Computed values

r2SCAN+D3 run on beta-cadmium hydroxide finished: magnetic moment = 0.00 Bohr magnetons per atom
DFT (r2SCAN) run on rhombohedral LiAl2RuO6 [R3, no. 146] finished: magnetic moment = 0.00 Bohr magnetons per atom
r2SCAN+rVV10 run on rhombohedral Zr3Be4As [R-3m, no. 166] finished: magnetic moment = 0.00 Bohr magnetons per atom
r2SCAN+rVV10 run on monoclinic Ca5V2N6 [C2/m, no. 12] finished: magnetic moment = 0.00 Bohr magnetons per atom
hybrid DFT (HSE06) run on orthorhombic MgAlF5 [Immm, no. 71] finished: magnetic moment = 0.00 Bohr magnetons per atom
DFT (r2SCAN) run on cubic Li2CrO4 (lithium chromate) [Fd-3m, no. 227] finished: magnetic moment = 0.00 Bohr magnetons per atom
DFT (PBE) run on Ag2Mn3O8 [C2/m] finished: magnetic moment = 0.54 Bohr magnetons per atom
DFT (PBE) run on hexagonal Mg(OH)Br (magnesium hydroxybromide) [P63mc, no. 186] finished: magnetic moment = 0.00 Bohr magnetons per atom
r2SCAN+D4 run on SbO2H5Cl6 [C2/c] finished: magnetic moment = 0.00 Bohr magnetons per atom
DFT (PBE) run on rhombohedral MgHf5OsRh4 [R3m, no. 160] finished: magnetic moment = 0.00 Bohr magnetons per atom
DFT (r2SCAN) run on orthorhombic Ca2Co2RuGe5 [Ibam, no. 72] finished: magnetic moment = 0.00 Bohr magnetons per atom
DFT (PBE) run on tetragonal Rb2SnBr6 (rubidium hexabromostannate) [P4/mnc, no. 128] finished: magnetic moment = 0.00 Bohr magnetons per atom
r2SCAN+rVV10 run on monoclinic NaTiBr4 [P21/c, no. 14] (remark: the magnetic order is undecided) finished: magnetic moment = 0.17 Bohr magnetons per atom
DFT (r2SCAN) run on cubic ThAs (thorium monoarsenide) [Fm-3m, no. 225] finished: magnetic moment = 0.00 Bohr magnetons per atom
DFT (r2SCAN) run on monoclinic TlCl3 (thallium(III) chloride) [C2/m, no. 12] finished: magnetic moment = 0.00 Bohr magnetons per atom
r2SCAN+U run on hexagonal Li2Fe3RuO8 [P63mc, no. 186] finished: magnetic moment = 0.86 Bohr magnetons per atom